Computed values

| formula | space group | system | functional | remark | result |
|---|---|---|---|---|---|
| VMo2O8 | P-3m1 | - | vdW-DF2 | - | density of states within about 0.4 eV of the Fermi level 0.277 states/eV per atom; spin polarisation near the Fermi level 84.14 %; largest spin moment on one atom 0.848 μB |
| Co2La | Fd-3m | Rh_{Co}, 25% Rh | r2SCAN | - | density of states within about 0.4 eV of the Fermi level 0.839 states/eV per atom; spin polarisation near the Fermi level -51.46 %; net spin moment of the cell 3.11 μB; largest spin moment on one atom 1.524 μB |
| Au3Ni | P4/mmm | Ag_{Au} (next to 12 Au), 1 in 24 | r2SCAN+SOC | - | density of states within about 0.4 eV of the Fermi level 0.821 states/eV per atom |
| W2Ru3Co3 | P-6m2 | V substituting for W (site 2 of 2), 1 in 6 | r2SCAN | - | density of states within about 0.4 eV of the Fermi level 0.910 states/eV per atom |
| GaMgSrGe2 | I-4m2 | V_{Mg}^0, 25-atom cell | PBEsol | - | density of states within about 0.4 eV of the Fermi level 0.332 states/eV per atom |
| Be4B | P4/nmm | V_{B}^0, 40-atom cell | PBEsol | - | density of states within about 0.4 eV of the Fermi level 0.131 states/eV per atom |
| Ga4AuPt3Sr2 | C222 | - | r2SCAN | - | density of states within about 0.4 eV of the Fermi level 0.463 states/eV per atom |
| Co2ZrSi2 | I4/mmm | As substituting for Si, 1 in 10 | OFR2 | - | density of states within about 0.4 eV of the Fermi level 0.576 states/eV per atom |
| SnRh3 | P63/mmc | - | PBEsol | - | density of states within about 0.4 eV of the Fermi level 0.886 states/eV per atom |
| Ni2Yb | Fd-3m | - | HISS | - | density of states within about 0.4 eV of the Fermi level 0.341 states/eV per atom |
| MnTi19Ge14 | P312 | - | PBEsol | - | density of states within about 0.4 eV of the Fermi level 0.709 states/eV per atom; spin polarisation near the Fermi level 2.73 %; largest spin moment on one atom 1.734 μB |
| ordered RuGe0.125Si0.875 | P4/mmm | - | r2SCAN | - | density of states within about 0.4 eV of the Fermi level 0.150 states/eV per atom |
| Fe2LaBa3O9 | P-3m1 | V_{O}^0 (5-fold site), 30-atom cell | PBEsol | - | density of states within about 0.4 eV of the Fermi level 0.362 states/eV per atom; spin polarisation near the Fermi level -66.52 %; net spin moment of the cell 10.13 μB; largest spin moment on one atom 2.595 μB |
| In9Rh2 | P21/c | Co_{Rh}, 1 in 8 | HSE06 | - | density of states within about 0.4 eV of the Fermi level 0.275 states/eV per atom |
| ordered ScP0.5As0.5 | R-3m | V_{P}^0, 28-atom cell | PBEsol | - | density of states within about 0.4 eV of the Fermi level 0.260 states/eV per atom |
| SrMg2Ir4Si4 | I-42m | - | rMS-RPBEl | - | density of states within about 0.4 eV of the Fermi level 0.382 states/eV per atom |
| D019 Ir3W | P63/mmc | V_{Ir}^0, 24-atom cell | r2SCAN | - | density of states within about 0.4 eV of the Fermi level 0.538 states/eV per atom |
| Au7AgGa2Sb2 | I4/mmm | neutral Sb vacancy, 24-atom cell | OFR2 | - | density of states within about 0.4 eV of the Fermi level 0.388 states/eV per atom |
| Zn3PdBa4 | Pmm2 | V_{Pd}^0, 32-atom cell | r2SCAN+SOC | - | density of states within about 0.4 eV of the Fermi level 0.885 states/eV per atom |
| Au7Pd | Fm-3m | Ag_{Au} (next to 12 Au), 14.3% Ag | HSE06 | - | density of states within about 0.4 eV of the Fermi level 0.254 states/eV per atom |
| Al4Ti8C3N | P2/m | V_{Al}^0 (site 2 of 2), 32-atom cell | SCAN+rVV10 | - | density of states within about 0.4 eV of the Fermi level 0.490 states/eV per atom |
| 1T-PtTe2 | - | - | optB88-vdW | - | density of states within about 0.4 eV of the Fermi level 0.374 states/eV per atom |
| Ba2AgZn3Sb4 | C222 | - | HISS | - | density of states within about 0.4 eV of the Fermi level 0.193 states/eV per atom |
| TiMo3Se2Te6 | P3m1 | Cl substituting for Te (site 1 of 6), 1 in 18 | BEEF-vdW | - | density of states within about 0.4 eV of the Fermi level 0.486 states/eV per atom |
| TiMo5PtAl | Pmm2 | neutral Al-on-Ti antisite, 32-atom cell | HSE06 | - | density of states within about 0.4 eV of the Fermi level 0.656 states/eV per atom |
| Mo3NbS7Se | Pm | - | r2SCAN+D3(BJ) | doubtful | density of states within about 0.4 eV of the Fermi level 0.255 states/eV per atom |
| NiAl | I41/amd | Zn substituting for Al, 1 in 18 | r2SCAN+rVV10 | - | density of states within about 0.4 eV of the Fermi level 0.281 states/eV per atom |
| Rh2SmSi2 | Fmmm | - | LDA (VWN) | - | density of states within about 0.4 eV of the Fermi level 2.004 states/eV per atom; spin polarisation near the Fermi level 80.50 % |
| FeGe2 | I4/mcm | Ni_{Fe}, 1 in 8 | r2SCAN | - | density of states within about 0.4 eV of the Fermi level 0.422 states/eV per atom; spin polarisation near the Fermi level -10.33 %; net spin moment of the cell 9.952 μB; largest spin moment on one atom 2.063 μB |
| AuCuV10 | C2/m | - | HSE06 | - | density of states within about 0.4 eV of the Fermi level 0.662 states/eV per atom; energy of mixing from V5Au and V5Cu in the Cmmm structure -6.416 meV/atom |
| Al3PdLa3Si2 | P31m | - | r2SCAN | - | density of states within about 0.4 eV of the Fermi level 0.462 states/eV per atom |
| SnTaS2Se2 | P-1 | - | r2SCAN+SOC | - | density of states within about 0.4 eV of the Fermi level 0.315 states/eV per atom |